Calculated properties

Formula	System	Functional	Result
Si(100)-(2×1), with one H on each dimer atom	etch step (*Si)2(*SiH)SiF + HF(g) + H2O(g) → (*Si)2SiF2 + *SiH2 + H2O(g) (HF breaking the Si-Si dimer bond, with H2O as the proton's relay; biaxially strained by -2%), 1.14 nm² cell	r²SCAN+rVV10	Si-F distance at the transition state (a bond that the reaction forms) 1.67 Å; O-H distance at the transition state (a bond that the reaction forms) 1.01 Å; Si-H distance at the transition state (a bond that the reaction forms) 2.08 Å; fluorine–hydrogen separation in the transition state for the bond that breaks 1.53 Å; oxygen–hydrogen separation in the transition state for the bond that breaks 1.05 Å; TS bond distance of the Si–Si bond cleaved in the reaction 3.25 Å
α-cristobalite SiO2(101) with a surface Cl concentration of 4.9 × 10¹⁴ atoms/cm²	etch step (*O)3SiCl + HF(g) + H2O(g) → (*O)3SiF + HCl(g) + H2O(g) (HF replacing Cl, with H2O as the proton's relay), 1.63 nm² cell	r²SCAN+rVV10	Si-F distance at the transition state (a bond that the reaction forms) 1.84 Å; O-H distance at the transition state (a bond that the reaction forms) 1.09 Å; Cl-H distance at the transition state (a bond that the reaction forms) 2.12 Å; fluorine–hydrogen separation in the transition state for the bond that breaks 1.28 Å; oxygen–hydrogen separation in the transition state for the bond that breaks 0.99 Å; silicon–chlorine separation in the transition state for the bond that breaks 2.17 Å